Simulation summary

Q: What does r²SCAN give for Ag2Zn6Al [C2/c]?
A: The field gradient Vzz (Ag) is 4.32 ×10²¹ V/m², the field gradient's asymmetry (Ag) is 0.70, the field gradient Vzz (Al) is -0.37 ×10²¹ V/m², the field gradient's asymmetry (Al) is 0.20, the quadrupole coupling size (Al) is 1.32 MHz and the highest NQR line (Al) is 0.394 MHz.

Task: estimate the r2SCAN+rVV10 result for NaPrTe2 [Fd-3m].
Answer: field gradient Vzz (Na) -0.019 ×10²¹ V/m², field gradient's asymmetry (Na) 0.00, quadrupole coupling size (Na) 0.047 MHz, highest NQR line (Na) 0.023 MHz, field gradient Vzz (Te) -0.94 ×10²¹ V/m² and field gradient's asymmetry (Te) 0.00

Q: What does r2SCAN+rVV10 give for Ga2GeBr8 [C2/m]?
A: The field gradient Vzz (Ga) is -3.87 ×10²¹ V/m², the field gradient's asymmetry (Ga) is 0.41, the quadrupole coupling size (Ga) is 16.0 MHz, the highest NQR line (Ga) is 8.21 MHz, the field gradient Vzz (Ge) is 1.60 ×10²¹ V/m² and the field gradient's asymmetry (Ge) is 0.95.

Q: What does r2SCAN+rVV10 give for BaAu2GeTe2Se2 [C2]?
A: The field gradient Vzz (Ba) is -4.60 ×10²¹ V/m², the field gradient's asymmetry (Ba) is 0.79, the quadrupole coupling size (Ba) is 26.3 MHz, the highest NQR line (Ba) is 14.4 MHz, the field gradient Vzz (Ge) is -0.97 ×10²¹ V/m² and the field gradient's asymmetry (Ge) is 0.93.

Q: What does r2SCAN+rVV10 give for PbO [Cmce]?
A: The field gradient Vzz (Pb) is -44.5 ×10²¹ V/m², the field gradient's asymmetry (Pb) is 0.19, the field gradient Vzz (O) is 2.23 ×10²¹ V/m², the field gradient's asymmetry (O) is 0.17, the quadrupole coupling size (O) is 1.38 MHz and the highest NQR line (O) is 0.412 MHz.

Task: estimate the r2SCAN+rVV10 result for K3Na3CdCl8 [R-3m].
Answer: field gradient Vzz (K) -1.65 ×10²¹ V/m², field gradient's asymmetry (K) 0.01, quadrupole coupling size (K) 2.41 MHz, highest NQR line (K) 1.20 MHz, field gradient Vzz (Na) 0.27 ×10²¹ V/m² and field gradient's asymmetry (Na) 0.22

Q: What does r²SCAN give for LaYCu2GeSi [P3m1]?
A: The field gradient Vzz (La) is -4.19 ×10²¹ V/m², the field gradient's asymmetry (La) is 0.00, the quadrupole coupling size (La) is 20.9 MHz, the highest NQR line (La) is 4.47 MHz, the field gradient Vzz (Y) is -0.94 ×10²¹ V/m² and the field gradient's asymmetry (Y) is 0.00.

Task: estimate the r²SCAN result for Zr4InC2Te [P-6m2].
Answer: field gradient Vzz (Te) 11.9 ×10²¹ V/m² and field gradient's asymmetry (Te) 0.00

Q: What does r²SCAN give for BaRhGa3 [Imma]?
A: The field gradient Vzz (Ba) is 4.64 ×10²¹ V/m², the field gradient's asymmetry (Ba) is 0.68, the quadrupole coupling size (Ba) is 26.5 MHz, the highest NQR line (Ba) is 14.2 MHz, the field gradient Vzz (Rh) is -5.35 ×10²¹ V/m² and the field gradient's asymmetry (Rh) is 0.75.

Q: What does r2SCAN+rVV10 give for SrPbGeS4 [P21/m]?
A: The field gradient Vzz (Ge) is 2.29 ×10²¹ V/m², the field gradient's asymmetry (Ge) is 0.46, the quadrupole coupling size (Ge) is 10.9 MHz and the highest NQR line (Ge) is 1.78 MHz.

Q: What does r²SCAN give for La2YAlO [P4/mmm]?
A: The field gradient Vzz (La) is -6.68 ×10²¹ V/m², the field gradient's asymmetry (La) is 0.25, the quadrupole coupling size (La) is 33.3 MHz, the highest NQR line (La) is 7.09 MHz, the field gradient Vzz (Y) is -9.71 ×10²¹ V/m² and the field gradient's asymmetry (Y) is 0.00.

Task: estimate the r2SCAN+U result for Ba3NiSn2O9 [P-3m1].
Answer: field gradient Vzz (Ni) 0.27 ×10²¹ V/m², field gradient's asymmetry (Ni) 0.00, quadrupole coupling size (Ni) 1.06 MHz, highest NQR line (Ni) 0.531 MHz, field gradient Vzz (Sn) -0.71 ×10²¹ V/m² and field gradient's asymmetry (Sn) 0.00

Task: estimate the r²SCAN result for NiPt4CuGa2 [P4/mmm].
Answer: field gradient Vzz (Ni) 2.65 ×10²¹ V/m², field gradient's asymmetry (Ni) 0.00, quadrupole coupling size (Ni) 10.4 MHz, highest NQR line (Ni) 5.20 MHz, field gradient Vzz (Cu) 0.89 ×10²¹ V/m² and field gradient's asymmetry (Cu) 0.00

Task: estimate the r²SCAN result for Gd4Ni2Zn3 [P2/m].
Answer: field gradient Vzz (Ni) 5.85 ×10²¹ V/m², field gradient's asymmetry (Ni) 0.59, quadrupole coupling size (Ni) 22.9 MHz and highest NQR line (Ni) 12.1 MHz

Q: What does r²SCAN give for NbPt2Cu [Pmmn]?
A: The field gradient Vzz (Nb) is 2.04 ×10²¹ V/m², the field gradient's asymmetry (Nb) is 0.40, the quadrupole coupling size (Nb) is 15.8 MHz, the highest NQR line (Nb) is 2.60 MHz, the field gradient Vzz (Cu) is 2.18 ×10²¹ V/m² and the field gradient's asymmetry (Cu) is 0.51.

Q: What does r²SCAN give for LaRhPd2Al4 [R-3m]?
A: The field gradient Vzz (La) is 4.94 ×10²¹ V/m², the field gradient's asymmetry (La) is 0.00, the quadrupole coupling size (La) is 24.6 MHz, the highest NQR line (La) is 5.27 MHz, the field gradient Vzz (Rh) is 0.97 ×10²¹ V/m² and the field gradient's asymmetry (Rh) is 0.00.